Calculated properties

[r2SCAN molecular dynamics] reconstructed a-SiO2 surface with OH, further modified with 5.5 HF per nm², recoil ejection of SiF3 from the surface, one run with SiF3 recoiling as a unit at an initial 23.74 eV along the outward normal, bound to the surface by 2 Si–O bonds, its Si starting 1.77 Å below the uppermost atom, 1.45 nm² supercell at 0 K (remark: a learned potential made the glass): net spin moment inside the atomic spheres of the SiF3 at 69.27 fs = 0.28 μB, net spin moment inside the atomic spheres of the SiF3 at 84.94 fs = 0.36 μB, net spin moment inside the atomic spheres of the SiF3 at 101.28 fs = 0.47 μB, net spin moment inside the atomic spheres of the SiF3 at 117.78 fs = 0.50 μB